Computed values

Within r²SCAN+D3(BJ), Sn substituting for Al in LuAlB2O6 in R-3 (1 in 4) is found to have a total magnetic moment per cell of 1 Bohr magnetons and a maximum spin magnetic moment on a single atom of 0.273 Bohr magnetons.
Within r2SCAN meta-GGA, monoclinic Ba7Sb4O in #12 is found to have a unit-cell parameter a of 18.20 Å, a cell length b of 5.769 Å and a lattice constant c of 12.49 Å.
tetragonal RbCuMnS2 in #119 was studied in r2SCAN meta-GGA, where its maximum spin magnetic moment on a single atom equals 4.268 Bohr magnetons.
Within r²SCAN+D3(BJ), an atomically thin sheet of orthorhombic PdPS in #60 (2 layers) is found to have an E_vac − E_CBM of 4.60 eV.